First-principles data

r²SCAN run on Ca2Pt3NiGe4 in C222, no. 21, Sn incorporated on the Ge sublattice (site 2 of 3), substitution level 1/12 finished: unit cell dimension a = 6.003 angstrom, b-axis length = 6.006 angstrom, unit-cell edge length c = 10.26 angstrom, doped-site bond distance d_avg, averaged over the 4 nearest neighbours = 2.641 angstrom, relative change in volume per atom = 1.401 %
r²SCAN run on ZrTiSe2Te2, P incorporated on the Te sublattice (site 4 of 4) in a sheet, substitution level 1/12 finished: unit cell dimension a = 3.762 angstrom, b-axis length = 13.13 angstrom, geometric thickness (center to center of the outermost atoms) = 3.730 angstrom, doped-site bond distance d_avg, averaged over the 3 nearest neighbours = 2.449 angstrom, change in the in-plane area per atom = -0.806 %
HSE06 run on wolframite-type ScNbO4 in P2/c, In substituting for Sc, 1 in 4 finished: unit cell dimension a = 4.817 angstrom, b-axis length = 5.708 angstrom, unit-cell edge length c = 5.097 angstrom, doped-site bond distance d_avg, averaged over the 6 nearest neighbours = 2.159 angstrom, relative change in volume per atom = 1.054 %
r²SCAN run on Ag4CdGe2S7 in Cc, no. 9, Bi incorporated on the Ge sublattice (site 1 of 2), substitution level 1/4 finished: unit cell dimension a = 18.13 angstrom, b-axis length = 6.856 angstrom, unit-cell edge length c = 10.52 angstrom, doped-site bond distance d_avg, averaged over the 4 nearest neighbours = 2.655 angstrom, relative change in volume per atom = 2.812 %
r²SCAN run on Ge5Si2C in Pm, no. 6, P incorporated on the Ge sublattice (site 3 of 5), substitution level 1/20 finished: unit cell dimension a = 6.500 angstrom, b-axis length = 3.825 angstrom, unit-cell edge length c = 6.528 angstrom, doped-site bond distance d_avg, averaged over the 4 nearest neighbours = 2.187 angstrom, relative change in volume per atom = -0.282 %
r²SCAN run on LaNiCuGa in R3m finished: unit cell dimension a = 4.220 angstrom, unit-cell edge length c = 14.71 angstrom
PBEsol run on Sb4S3Te3 in P1, no. 1, Sn incorporated on the Sb sublattice (next to 2 S), substitution level 1/12 finished: unit cell dimension a = 7.157 angstrom, b-axis length = 7.136 angstrom, unit-cell edge length c = 8.232 angstrom, doped-site bond distance d_avg, averaged over the 2 nearest neighbours = 2.550 angstrom, relative change in volume per atom = -2.203 %
r²SCAN run on pyrite-type palladium pernitride (remark: doubtful) finished: unit cell dimension a = 5.034 angstrom
r²SCAN run on ZrSnSe4, isolated sheet finished: unit cell dimension a = 6.623 angstrom, b-axis length = 7.727 angstrom, geometric thickness (center to center of the outermost atoms) = 3.173 angstrom
r²SCAN run on TiSn3S4Se4 in C2, no. 5 finished: unit cell dimension a = 12.88 angstrom, b-axis length = 7.516 angstrom, unit-cell edge length c = 7.428 angstrom
r²SCAN run on PdAu4In in C2/m, no. 12 finished: unit cell dimension a = 9.431 angstrom, b-axis length = 4.156 angstrom, unit-cell edge length c = 5.757 angstrom, ρ = 15.93 g/cc, average distance from each atom to its closest neighbor = 2.847 angstrom, interaxial angle β in the conventional cell = 111.2 °
r²SCAN run on Sc3Fe4Ge2Si2 in Immm, no. 71 (remark: not the ground state) finished: unit cell dimension a = 3.926 angstrom, b-axis length = 6.678 angstrom, unit-cell edge length c = 12.82 angstrom
r²SCAN run on SnGe5Si2 in Pmm2 finished: unit cell dimension a = 4.048 angstrom, b-axis length = 8.089 angstrom, unit-cell edge length c = 5.729 angstrom
r²SCAN run on BGe5N8 in P1, close pair finished: unit cell dimension a = 5.781 angstrom, b-axis length = 8.003 angstrom, unit-cell edge length c = 8.018 angstrom, shortest B–B distance = 3.002 angstrom
r²SCAN run on Zr6FeAs2 in P-62m, no. 189, P incorporated on the As sublattice, substitution level 1/6 finished: unit cell dimension a = 7.499 angstrom, unit-cell edge length c = 3.551 angstrom, doped-site bond distance d_avg, averaged over the 9 nearest neighbours = 2.841 angstrom, relative change in volume per atom = -0.706 %
r²SCAN run on Pb3SSe2 in P2_1/m, no. 11 finished: unit cell dimension a = 7.482 angstrom, b-axis length = 4.321 angstrom, unit-cell edge length c = 10.58 angstrom
PBEsol run on Hg4SiSe6 in Cc, no. 9, Ge incorporated on the Si sublattice, substitution level 1/4 finished: unit cell dimension a = 12.84 angstrom, b-axis length = 7.447 angstrom, unit-cell edge length c = 12.78 angstrom, doped-site bond distance d_avg, averaged over the 4 nearest neighbours = 2.350 angstrom, relative change in volume per atom = 0.311 %
r²SCAN run on ScIn2Al2N5 in Cm, no. 8 finished: unit cell dimension a = 10.28 angstrom, b-axis length = 3.127 angstrom, unit-cell edge length c = 7.684 angstrom
r²SCAN run on Sr2Ni2GeSi in P4mm, no. 99 finished: unit cell dimension a = 4.054 angstrom, unit-cell edge length c = 8.769 angstrom, ρ = 4.532 g/cc, average distance from each atom to its closest neighbor = 2.607 angstrom, average distance from Ni to its 4 nearest neighbors = 2.317 angstrom
r²SCAN run on Sr2CdAs2 in Cmc2_1, no. 36, Te incorporated on the As sublattice (6-fold site), substitution level 1/12 finished: unit cell dimension a = 4.513 angstrom, b-axis length = 17.13 angstrom, unit-cell edge length c = 7.658 angstrom, doped-site bond distance d_avg, averaged over the 2 nearest neighbours = 2.947 angstrom, relative change in volume per atom = 2.037 %
r²SCAN run on Hf4FeGa in P4/mcc, no. 124, Sn incorporated on the Ga sublattice, substitution level 1/4 finished: unit cell dimension a = 6.470 angstrom, unit-cell edge length c = 5.585 angstrom, doped-site bond distance d_avg, averaged over the 10 nearest neighbours = 2.937 angstrom, relative change in volume per atom = 1.948 %
r²SCAN run on L12 TiCo3 in Pm-3m (remark: doubtful) finished: unit cell dimension a = 3.588 angstrom; vs expt.: a = 3.613 Å (cubic)
r²SCAN run on Pd3Au7 in C2/m, Pt substituting for Au (site 3 of 4), 2.86% Pt finished: unit cell dimension a = 14.56 angstrom, b-axis length = 4.092 angstrom, unit-cell edge length c = 5.709 angstrom, doped-site bond distance d_avg, averaged over the 12 nearest neighbours = 2.845 angstrom, relative change in volume per atom = -0.255 %
r²SCAN run on Ti3Ni2Al in P4/mmm, no. 123 finished: unit cell dimension a = 2.879 angstrom, unit-cell edge length c = 10.35 angstrom, ρ = 5.573 g/cc, average distance from each atom to its closest neighbor = 2.617 angstrom, average distance from Ni to its 13 nearest neighbors = 2.703 angstrom